DFT results

| Formula | Space group | System | Functional | Remark | Result |
|---|---|---|---|---|---|
| Heusler CuRh2Sn | No. 225 | DFT-r2SCAN optimised crystal structure | r2SCAN with spin–orbit coupling + Boltzmann transport with a constant mean free path | the same calculation in r2SCAN missed its lab check | ordinary low-field Hall coefficient R_H at 295 K (negative for electrons) 4.29 ×10⁻¹⁰ m³/C |
| surface reaction AlH3F(ads) + TiF3(ads) → TiHF3(ads) + AlH2F(ads) on Al-terminated Al3Ti(110) | - | - | harmonic transition-state theory on RPBE//rev-vdW-DF2 | - | 200 °C forward rate constant per site at unit coverages, log10(k/s⁻¹) 10.2; 300 °C forward rate constant per site at unit coverages, log10(k/s⁻¹) 10.6; 400 °C forward rate constant per site at unit coverages, log10(k/s⁻¹) 10.9; log10 of the backward rate constant in site⁻¹ s⁻¹ at 300 °C and unit coverages 5.4 |
| the gas-phase ion-pair formation e⁻ + Mo(NtBu)2F2 → Mo(NtBu)F2⁻ + NtBu⁺ (rearranged) + e⁻ | - | - | ωB97M-V//ωB97X-D3(BJ) | not checked against measurements | minimum energy thermochemically required for the reaction at 0 K 9.05 eV |
| bare α-Al2O3(0001) | - | Co atom (bonded to 7 C) of intact adsorbed CoCp(CO)2, coverage 0.73 per nm² | r2SCAN ΔSCF on r2SCAN+rVV10 geometries | not checked against measurements; less sure for a transition metal in a compound | initial-state part of the Co 2p3/2 shift (relative to Co bonded to 7 C in gaseous CoCp(CO)2) 1.60 eV |
| Ge-Si bond oxidation by H2O2 + HF in water (SiGe, cluster model Ge(SiH3)(OH)2-SiH3) | - | 3 extra explicit H2O, preassociated etchant at 1 mol/L, multistep oxidation | r2SCAN-D4/SMD//B3LYP-D4 | this method missed its lab check | Gibbs energy of the third intermediate relative to the separated reactants (with the bond broken and nothing in its place, 25 °C) 12.5 kJ/mol; Gibbs energy of the fourth intermediate relative to the separated reactants (with the bond broken and nothing in its place, 25 °C) 14.9 kJ/mol; Gibbs energy of the fifth transition state relative to the separated reactants (Ge-O forms and O-O breaks, 25 °C) 26.9 kJ/mol; free energy of the product complex with respect to the isolated reactants at 25 °C -445.0 kJ/mol |
| gas-phase dissociative ionization e⁻ + RhCp(CO)(OH2) → RhCp(CO) + H2O⁺ + 2 e⁻ | - | - | PBE0-D3(BJ)//ωB97X-D3(BJ) | not checked against measurements; a ground state's spin is unsure | minimum energy thermochemically required for the reaction at 0 K 13.14 eV |
| CH3-functionalized silicon (111) with a single Si-CH3 bond at each outermost atom | - | etch step (*Si)3Si(CH3) + HF(g) + H2O(g) → (*Si)2SiF(CH3) + *SiH + H2O(g) (HF breaking the Si-Si back bond, with H2O as the proton's relay), supercell cross-section 1.15 nm² | r2SCAN+rVV10 | this method missed its lab check on barriers | activation energy E_a with respect to the adsorbed reactant state 2.99 eV; E(TS) − E(separated reactants) 2.28 eV; reverse activation barrier with respect to the adsorbed final state 2.46 eV |
| amorphous mixed oxide of indium, gallium and zinc in the atomic proportions 1:3:2 | - | O atom (neighbours Ga at 1.86 Å (which has 3 O), Ga at 1.88 Å (4 O), In at 2.23 Å (5 O); 3.09 Å from the defect) at an O vacancy (charge +1; the missing O was bonded to 1 In, 1 Ga and 1 Zn; nearest metals Ga at 1.7 Å, Zn at 2.0 Å, In at 2.5 Å, Ga at 3.1 Å and In at 3.4 Å) | LAK on r2SCAN geometries | a learned potential made the glass; this form is never the stable one in HSE06 | s-projected atomic spin population (PAW sphere) 0.006 electrons; α minus β p-electron population in the atom's PAW sphere 0.074 electrons |
| uncovered (0001) face of cobalt | - | surface Co atom (bonded to 9 Co, and to Al of the adsorbate; level with the adsorbate-free surface's top heavy atom; one of 3 alike) beside reacted AlMe3 (split into CH3Al (on Co) and 2 × CH3 (on Co)), adsorbate coverage of 1.19 per nm² | r2SCAN ΔSCF on r2SCAN+rVV10 geometries | its lab check passed, but had no case like this; other products may be lower; about the mean of a spin-split line | E_B(Co 2p3/2) − E_B(substrate Co 2p3/2) -0.05 eV; initial-state contribution to the Co 2p3/2 core-level shift relative to the substrate peak -0.08 eV; final-state term of ΔE_B(Co 2p3/2) relative to the substrate peak 0.03 eV |
| Co at the coincidence interface of Mo(110) with Ta-terminated WC-type TaN(0001) | - | one solute atom per 1.05 nm², matched at 15:14 surface cells, rotated by 0.4°, TaN strained by 1.4% and -0.7% | r2SCAN | not checked against measurements; an idealized interface, with no sites tried inside the TaN; the host has moments that may be an artifact | surface segregation energy E_seg^surf relative to substitution in bulk Mo, solute on the Mo fracture surface (negative if bound) -0.49 eV |
| polar orthorhombic zirconia | - | substitutional Pd on the Zr site | r2SCAN | the spin is unsure | Pd site-projected magnetic moment inside the PAW augmentation sphere, defect charge -1 0.62 μB; Pd site-projected magnetic moment inside the PAW augmentation sphere, defect charge -3 0.78 μB |
| the aqueous cleavage of the Ge-Si bond of GeH(OH)2-SiH3 (a cluster model of SiGe) by OH⁻ | - | 3 further explicit waters, etchant at 1 mol/L, associative path | LC-ωPBE-D3(BJ)/SMD//B3LYP-D4 | this method missed its lab check; the change with temperature is unreliable; ωB97M-V's barriers for Ge and SiGe are far above those from measured etch rates | log₁₀(k_TST/s⁻¹) per bond (80 °C, [etchant] = 1 M) -3.2 |